The (0001) surface of TaGe2 [P6222] (6.7 Å film) was studied in DFT-PBE (remark: doubtful: it includes the strain energy of another functional's geometry), where its surface energy γ equals 1.8 J/m2.
Substitutional I on the Br site (IBr) in AgBr2Na [R-3m] (on 1 of 14 sublattice sites) was studied in DFT-PBEsol, where its a equals 4.163 Å, its c equals 19.80 Å, its average distance from the dopant site to its 6 nearest neighbors equals 3.007 Å and its volumetric strain based on volume per atom equals 1.603 %.
Within LAK, HfZrGe2O8 [I-4m2] is found to have a computed largest eigenvalue gap in the neighborhood of the Fermi level of 5.264 eV and a computed energy separation between the highest filled and lowest empty states of 5.264 eV.
ZB indium phosphide (110) (t_film = 10.4 Å) was studied in WC, where its computed Eg equals 1.0 eV. Experimentally, bulk InP (cubic (-43m), F-43m) has a band gap of 1.35 eV.
9R lithium (11-20) [R-3m] (t_film = 7.7 Å) was studied in PET-OMat-S (machine-learned potential), where its surface energy γ equals 0.5 J/m2.
Within B3LYP, HgMg2SeTe3Zn [Pm] (remark: doubtful: it includes the strain energy of another functional's geometry) is found to have an excess enthalpy over a mechanical mixture of Pm Mg2Hg2SeTe3 and Pm Mg2Zn2SeTe3 of 6.241 meV atom⁻¹.
Within HSE06@PBE, the (0001) surface of layered hexagonal AlN [P63/mmc] (10.5 Å film) is found to have an ionization energy of 6.2 eV. In the lab, AlN (P63mc) shows an ionisation energy of 9.5 eV (air-exposed epitaxial film, unchanged after sputter and anneal, synchrotron ARUPS).
C3Hf2Ti [I4/mmm] was studied in DFT-PBEsol, where its frequency of the lowest Γ-point optical mode (negative values denote imaginary frequencies) equals 137.0 cm⁻¹.
Within PET-MAD-S 1.6 (machine-learned potential), a neutral vacancy on the Ti sublattice (VTi) in Al6TaTi [P4/mmm] (32 atoms per supercell, pure elements as reference) is found to have a formation enthalpy of 3.1 eV.
GaLu3O6 [R-3] was studied in DFT-PBEsol, where its stiffness matrix element C33 equals 218.0 GPa, its stiffness matrix element C44 equals 65.19 GPa, its maximum phonon frequency at Γ (simulation cell) equals 632.3 cm⁻¹, its isotropic Poisson ratio (VRH) equals 0.319, its polycrystalline P-wave velocity equals 5.357 km/s and its polycrystalline transverse sound velocity equals 2.760 km/s.
Within optB88-vdW, Sb substituting for Si (site 3 of 4) in Pt3PdSi4 [Pm] (1 in 16) is found to have a DOS within ~0.4 eV of EF of 0.276 states/eV per atom.
Pd substituting for Ni (site 2 of 2) in IrPtNi2Si4 [Pm] (under -1% of biaxial strain in the (100) plane (on the ordered crystal's own axes), 25% Pd) was studied in SCAN, where its DOS within ~0.4 eV of EF equals 0.250 states/eV per atom.
A neutral vacancy on the As sublattice (VAs) in Al2As2GaP [Imm2] (30 atoms/cell) was studied in PBE+D3(BJ) (remark: doubtful: the moment doesn't fit the electron count, so bands are partly filled on this k-mesh), where its total magnetic moment per cell equals 0.778 μB and its largest on-site spin moment equals 0.110 μB.
HfOSi (100) [P4/nmm] (t_film = 4.9 Å) was studied in DFT-PBE, where its surface energy γ equals 1.4 J/m2.
La4CuPtO8 [Cmmm] was studied in HSE03 (remark: doubtful), where its largest on-site spin moment equals 0.715 μB.
Within DFT (LDA), Cu2InO4Sc (010) [C2/m] (t_film = 8.1 Å) is found to have a computed Eg of 0.8 eV.